DFT results

| Compound | Space group | Case | Theory | Remark | Result |
|---|---|---|---|---|---|
| trigonal Ta5W2CN6 | P3m1 | Nb on the Ta site (site 3 of 5), with 6.67% niobium | r²SCAN | - | density of states within about 0.4 eV of the Fermi level 0.291 states/eV per atom |
| Co4Ni | I4/m | - | HSE | doubtful: the cell isn't fully relaxed | formation energy -0.14 eV per atom |
| hexagonal barium zinc fluoride (Ba4Zn3F14) | P-62m | - | r²SCAN | - | theoretical band gap 5.66 eV |
| Mn8N | Fm-3m | - | GGA-PBEsol | doubtful | magnetic moment 0.03 μB per atom |
| LaY2ScIn4 | R-3m | neutral In-on-Y antisite, 32-atom cell, from the pure elements | r²SCAN+SOC | - | formation energy 0.49 eV |
| trigonal titanium tantalum tungsten nitride (Ti2TaW2N5) | P3m1 | neutral Ta-on-W antisite (site 2 of 2), 40-atom supercell, elemental reference states | AM05 | doubtful: it includes the strain energy of another functional's geometry | formation energy -2.14 eV |
| Y2Sc3In3N8 | C2/m | Lu substituting for Y, 1 in 4 | GAM | - | theoretical widest gap near the Fermi level 1.326 eV; theoretical gap between filled and empty levels 1.326 eV |
| Ca4Ag2Ga | R-3m | - | r²SCAN+rVV10 | - | theoretical band gap 0.00 eV |
| tetragonal V5Al4 intermetallic | I4/mmm | - | PET-OMat-S (machine-learned potential) | - | formation energy -0.17 eV per atom |
| hexagonal scandium tin bismuth nitride (Sc4SnBiN2) | P-6m2 | (11-20) face, 5.0 Å thick film | HSE | - | work function 3.42 eV |
| orthorhombic barium magnesium fluoride (BaMgF4) | Cmcm | Au on the Mg site, 1 out of 4 | r²SCAN | - | substitution energy 9.22 eV |
| CrIrGa2 | Fm-3m | (110) surface, 4.3 Å film | HSE | - | magnetic moment 1.09 μB per atom |
| tetragonal nickel zirconium germanide (Ni2ZrGe2) | I4/mmm | (100) face, 3.8 Å thick film | r²SCAN | - | density of states within about 0.2 eV of the Fermi level 0.686 states/eV per atom |
| CaRh2B2 | Fddd | (010) surface, 9.2 Å film | HSE | - | density of states within about 0.2 eV of the Fermi level 0.281 states/eV per atom |
| tetragonal Nb2Fe intermetallic | I4/mmm | (100) face, 4.7 Å thick film | GGA-PBEsol | - | surface energy 2.71 J/m² |
| zircon-type ScVO4 | I41/amd | S on the O site, 1 out of 24 | OFR2 | doubtful: it includes the strain energy of another functional's geometry | substitution energy 3.90 eV |
| HgGeSe | Pmn21 | (100) surface, 7.8 Å film | HISS | doubtful: it includes the strain energy of another functional's geometry | surface energy 0.19 J/m² |
| O'3-NaNiO2 | C2/m | (100) surface, 10.0 Å film | r²SCAN | - | mean distance to the nearest neighbour 1.974 Å; distance between the film's outermost nuclei 9.402 Å; shortest distance between two atoms 1.843 Å |
| tetragonal YIr4Ga6 intermetallic | I-42m | (001) face, 13.8 Å thick film | rev-vdW-DF2 | - | density of states within about 0.2 eV of the Fermi level 0.554 states/eV per atom |
| tetragonal zirconium platinum gallium antimonide (Zr2Pt2GaSb) | I-42d | - | PET-OMAD-S (machine-learned potential) | - | formation energy -1.01 eV per atom |
| monoclinic Au5Ag2Cu intermetallic | C2/m | neutral Ag-on-Au antisite (next to 8 Au and 4 Cu), cell size N_atoms = 32 | GGA-PBEsol | - | density of states within about 0.4 eV of the Fermi level 0.292 states/eV per atom |
| Ti12ZnGa3 | P4/mmm | neutral Zn-on-Ti antisite (site 2 of 5), 32-atom cell, from the pure elements | SOGGA | doubtful: it includes the strain energy of another functional's geometry | formation energy 0.09 eV |
| cubic magnesium platinum palladium germanide (MgPtPdGe) | F-43m | - | v2-sregTM | - | density of states within about 0.4 eV of the Fermi level 0.448 states/eV per atom |
| monoclinic CaRuZn intermetallic | C2/m | Mg on the Ca site, 1 out of 12 | SG4 | - | density of states within about 0.4 eV of the Fermi level 0.610 states/eV per atom |
| hexagonal ZrPdAg intermetallic | P63/mmc | neutral Zr-on-Pd antisite, cell size N_atoms = 36 | r²SCAN+SOC | - | density of states within about 0.4 eV of the Fermi level 0.714 states/eV per atom |
| orthorhombic RuPd5Pt3 intermetallic | Imm2 | - | vdW-DF2 | doubtful | density of states within about 0.4 eV of the Fermi level 1.506 states/eV per atom; largest spin moment on one atom 1.990 μB; energy of mixing from RuPt8 and RuPd8 in the I4/mmm structure -23.37 meV/atom |
| B8 AlP | - | Li on the Al site, 1 out of 18 | GGA-PBEsol | - | density of states within about 0.4 eV of the Fermi level 0.298 states/eV per atom |
| CsOsNO3 | Pnma | (010) surface, 3.6 Å film | GGA-PBEsol | - | electron affinity 3.55 eV |
| RhPt3 | I4/mmm | Fe substituting for Rh, 1 in 8 | MACE-MPA-0 (machine-learned potential) | - | substitution energy -0.86 eV |
| cubic cadmium zirconium fluoride (CdZrF6) | Fm-3m | (001) face, 12.7 Å thick film | r²SCAN | - | surface energy 0.33 J/m² |
| tetragonal tungsten chromium platinum nitride (WCr2PtN) | P4/mmm | neutral Pt vacancy, 40-atom supercell, elemental reference states | SevenNet-0 (machine-learned potential) | - | formation energy 1.74 eV |
| Ta5Pt | Cmmm | (010) surface, 20.2 Å film | HSE | doubtful: it includes the strain energy of another functional's geometry | surface energy 3.17 J/m² |